Simulation summary

hexagonal Ti (0001)/trigonal BaMg<sub>2</sub>P<sub>2</sub> (10-11) interface, lattice match 3 | r²SCAN+rVV10 (remark: this method failed a lab check: work of separation) | ideal work of separation (W<sub>sep</sub>) 1.56 J/m²
hexagonal MoS<sub>2</sub> (0001)/rhombohedral Ga<sub>2</sub>O<sub>3</sub> (0001) interface | r²SCAN+rVV10 | ideal work of separation (W<sub>sep</sub>) 0.445 J/m² | shortest interfacial contact distance 2.68 Å | interfacial dipole shift -0.592 eV
Fm-3m MgO(100) on R-3m NaScO2(10-14) | r²SCAN+rVV10 | ideal work of separation (W<sub>sep</sub>) 0.573 J/m² | shortest interfacial contact distance 2.28 Å | interfacial dipole shift 0.129 eV
ε-GaSe (0001)/palmierite-type Ba<sub>3</sub>V<sub>2</sub>O<sub>8</sub> (0001) interface | r²SCAN+rVV10 | ideal work of separation (W<sub>sep</sub>) 0.239 J/m² | shortest interfacial contact distance 3.50 Å | interfacial dipole shift 0.304 eV
cubic BaSe (100)/eulytine-type Bi<sub>4</sub>Ge<sub>3</sub>O<sub>12</sub> (100) interface | r²SCAN+rVV10 | ideal work of separation (W<sub>sep</sub>) 0.942 J/m² | shortest interfacial contact distance 2.33 Å | interfacial dipole shift -1.16 eV
tetragonal FePd (100)/t-ZrO<sub>2</sub> (100) interface | r²SCAN+rVV10 (remark: this method failed a lab check: work of separation) | ideal work of separation (W<sub>sep</sub>) 1.98 J/m²
cubic NaCl (100)/cubic HfO<sub>2</sub> (110) interface | r²SCAN+rVV10 | ideal work of separation (W<sub>sep</sub>) 0.677 J/m² | shortest interfacial contact distance 2.20 Å | interfacial dipole shift -0.322 eV
Fm-3m CsF(100) on Cmce LaOS(201) | r²SCAN+rVV10 | ideal work of separation (W<sub>sep</sub>) 0.562 J/m² | shortest interfacial contact distance 2.35 Å | interfacial dipole shift -1.15 eV
cubic NaF (100)/hexagonal BN (0001) interface | r²SCAN+rVV10 | ideal work of separation (W<sub>sep</sub>) 0.289 J/m² | shortest interfacial contact distance 2.99 Å | interfacial dipole shift -0.292 eV
P41212 SiO2(001) on P2/c ScTaO4(110), fit 2 | r²SCAN+rVV10 | ideal work of separation (W<sub>sep</sub>) 1.49 J/m² | shortest interfacial contact distance 1.63 Å | interfacial dipole shift 1.11 eV
Im-3m W(110) on Fm-3m BaF2(111), fit 2 | r²SCAN+rVV10 (remark: this method failed a lab check: work of separation) | ideal work of separation (W<sub>sep</sub>) 0.757 J/m²
tetragonal LiOH (001)/TiO<sub>2</sub> (112) [I4<sub>1</sub>/amd] interface | r²SCAN+rVV10 | ideal work of separation (W<sub>sep</sub>) 0.197 J/m² | shortest interfacial contact distance 1.99 Å | interfacial dipole shift -0.467 eV